{"formula": "Hf2Au3", "sg": "P4/nmm", "case": "(101) surface, 10.2 Å film", "xc": "r2SCAN+D3(BJ)", "surface energy σ [J/m^2]": 2.40}
{"formula": "triclinic W2Mo13", "sg": "P-1", "case": "(010) slab, thickness t = 12.8 Å", "xc": "r2SCAN", "remark": "doubtful: a label or description may not fit the structure that was computed", "surface energy σ [J/m^2]": 3.21}